Calculations on P63/mmc C(0001) on R-3m CsICl2(01-12), fit 3 with r2SCAN+rVV10 with HSE06 band edges (remark: this method failed a lab check: a barrier's change between two metals on one substrate) yield an electron injection barrier of 0.579 eV and a hole injection barrier of 2.63 eV.
With r2SCAN+rVV10, we obtain for KLaS2(10-14) covered by Ti2GaN(10-10) a smallest cross-interface atomic separation of 2.53 angstrom and an interface dipole of 1.42 eV.
With r2SCAN+rVV10, we obtain for a bilayer with CaFI on top of WSeTe an Eb of 12.7 meV Å⁻², an interface spacing of 3.92 angstrom and an interface dipole of -0.0606 eV.
Calculations on a Co2AlSi2(11-20) contact to ZnGeP2(110) with r2SCAN+rVV10 with HSE06 band edges (remark: this method failed a lab check: a barrier's change between two metals on one substrate) yield an electron injection barrier of 1.05 eV and a hole injection barrier of 0.817 eV.
With r2SCAN+rVV10, we obtain for Cmc21 MoP2(010) on P42/mnm ZnF2(110) (remark: this method failed a lab check: work of separation) a W_sep of 0.833 J m-2.
With r2SCAN+rVV10 with HSE06 band edges, we obtain for K2Se(111) grown on Ga2AsP(100) [zincblende (110)], lattice match 3 a valence band offset Ev(K2Se) − Ev(Ga2AsP) of 0.184 eV and a conduction band offset Ec(K2Se) − Ec(Ga2AsP) of 1.38 eV.
With r2SCAN+rVV10 with HSE06 band edges, we obtain for Ba2PdF6(100) grown on InP(100) a valence band offset Ev(Ba2PdF6) − Ev(InP) of -2.96 eV and a conduction band offset Ec(Ba2PdF6) − Ec(InP) of -0.316 eV.
With HSE06 + SOC, we obtain for a GaAsP (P fraction 0.0625)/AlAsP (P fraction 0.5) heterostructure on GaAs(001) a conduction band offset Ec(AlAs0.5P0.5) − Ec(GaAs0.9375P0.0625) of -0.169 eV, a valence band offset Ev(GaAs0.9375P0.0625) − Ev(AlAs0.5P0.5) of 0.737 eV, a calculated Eg(GaAs0.9375P0.0625) of 1.35 eV and a calculated Eg(AlAs0.5P0.5) of 1.92 eV.
Calculations on an InGaAs (In fraction 0.5625)/In0.5625Al0.1875Ga0.25As heterostructure on InP(001) with HSE06 + SOC yield a conduction band offset Ec(In0.5625Al0.1875Ga0.25As) − Ec(In0.5625Ga0.4375As) of 0.180 eV, a valence band offset Ev(In0.5625Ga0.4375As) − Ev(In0.5625Al0.1875Ga0.25As) of 0.101 eV, a calculated Eg(In0.5625Ga0.4375As) of 0.601 eV and a calculated Eg(In0.5625Al0.1875Ga0.25As) of 0.882 eV.
With r2SCAN+rVV10, we obtain for Pm-3m LaB6(111) on P4/mbm V3B2(100) a W_sep of 3.21 J m-2, a smallest cross-interface atomic separation of 1.76 angstrom and a work function difference (LaB6 minus V3B2) of 0.255 eV.
Calculations on a TiIr3(110) contact to CuGaSe2(110) with r2SCAN+rVV10 with HSE06 band edges (remark: this method failed a lab check: a barrier's change between two metals on one substrate) yield an electron injection barrier of 0.508 eV and a hole injection barrier of 0.856 eV.
Calculations on a Ta(110)/LaScO3(100) stack with r2SCAN+rVV10 yield an equilibrium interface separation deq of 1.41 angstrom.
Calculations on SrN2O6(110) covered by ZrCoBi(110) with r2SCAN+rVV10 yield a W_sep of 1.82 J m-2, a smallest cross-interface atomic separation of 1.72 angstrom and an interface dipole of -0.229 eV.
With r2SCAN+rVV10, we obtain for rhombohedral Ga2O3(01-12) covered by LaGaO3(110) a W_sep of 1.85 J m-2, a smallest cross-interface atomic separation of 1.90 angstrom and an interface dipole of -1.13 eV.
Calculations on KInTe2(110) covered by Sn(110), lattice match 2 with r2SCAN+rVV10 yield a smallest cross-interface atomic separation of 3.43 angstrom and an interface dipole of 1.40 eV.
With r2SCAN+rVV10, we obtain for cubic CdSe(100) covered by Ba2PbO4(001) a W_sep of 0.821 J m-2, a smallest cross-interface atomic separation of 2.17 angstrom and an interface dipole of -1.77 eV.
Calculations on BaMoO4(001) covered by Ge(100) with r2SCAN+rVV10 yield a W_sep of 0.675 J m-2, a smallest cross-interface atomic separation of 1.98 angstrom and an interface dipole of 1.52 eV.
With r2SCAN+rVV10, we obtain for P-6m2 WN(0001) on Fm-3m Al(111) a W_sep of 5.25 J m-2, a smallest cross-interface atomic separation of 2.75 angstrom and a work function difference (WN minus Al) of 1.25 eV.
Calculations on RuAl(111) covered by Pt3Ge2(001) with r2SCAN+rVV10 yield a W_sep of 4.13 J m-2, a smallest cross-interface atomic separation of 2.45 angstrom and a work function difference (Pt3Ge2 minus RuAl) of 0.203 eV.
With r2SCAN+rVV10, we obtain for AlSb(110) covered by LaYO3(001) a W_sep of 1.82 J m-2, a smallest cross-interface atomic separation of 1.79 angstrom and an interface dipole of -2.24 eV.
With r2SCAN+rVV10 with HSE06 band edges, we obtain for ZnTe(100) grown on MnO(100) a valence band offset Ev(ZnTe) − Ev(MnO) of 0.895 eV and a conduction band offset Ec(ZnTe) − Ec(MnO) of -0.0808 eV.
With r2SCAN+rVV10, we obtain for Mo(110) covered by Mg(0001) a W_sep of 2.65 J m-2, a smallest cross-interface atomic separation of 2.72 angstrom and a work function difference (Mg minus Mo) of -0.848 eV.
Calculations on the (331) facet of luzonite Ga0.75Al0.25As (No. 215) with DFT-r2SCAN (remark: may be polar) yield a surface energy of 1.0 J m-2.
Calculations on ZrSe3 monolayer/Cu(111) with r2SCAN+rVV10 with HSE06 band edges (remark: the sheet didn't stay whole; this method failed a lab check: a barrier's change between two contacts, against spectra) yield an electron injection barrier of 0.217 eV and a hole injection barrier of 1.01 eV.